First-principles data

[harmonic transition-state theory on RPBE//rev-vdW-DF2] CH₂C(O)CC(CH)O* + O* -> CH₂C(O)CC(C)O* + OH* on Mo (110): log10 k_fwd (s⁻¹ per site, unit coverages) at 200 °C = -1.5, log10 k_fwd (s⁻¹ per site, unit coverages) at 300 °C = 1.0, log10 k_fwd (s⁻¹ per site, unit coverages) at 400 °C = 2.7, common logarithm of the rate constant of the back reaction in s⁻¹ per site, at 300 °C and unit coverages = 7.9
[harmonic transition-state theory on rev-vdW-DF2] the reaction Ru(acac)* + H* → Ru* + Hacac* on Al-terminated RuAl(100), Hacac: acetylacetone (enol), acac: acetylacetonate (remark: this method missed its lab check on barriers; the barrier may be far too high, as the path may not begin at the reactant's lowest pose; only an estimate, as no saddle converged): log10 k_fwd (s⁻¹ per site, unit coverages) at 200 °C = -5.5, log10 k_fwd (s⁻¹ per site, unit coverages) at 300 °C = -2.1, log10 k_fwd (s⁻¹ per site, unit coverages) at 400 °C = 0.3, common logarithm of the rate constant of the back reaction in s⁻¹ per site, at 300 °C and unit coverages = 3.7